First-principles data

At the r²SCAN+rVV10 level, the reaction La-O-H* + TiCl4 → La-O-TiCl3* + HCl (next cycle's ligand exchange; following O-H* + LaCp3 → O-La(C5H5)2* + CpH and then O-La(C5H5)2* + H2O → O-La(C5H5)(OH)* + CpH and then O-La(C5H5)(OH)* + H2O → O-La(OH)2* + CpH; the grafted La is bonded to two O and two OH of the surface) on α-cristobalite SiO2(101) surface with 4.9 single silanol groups/nm² (1.63 nm² surface cell) (remark: the starting surface has a lower form; so low a frequency is only rough) shows a lower bound on the transition state's imaginary frequency of 189 cm-1.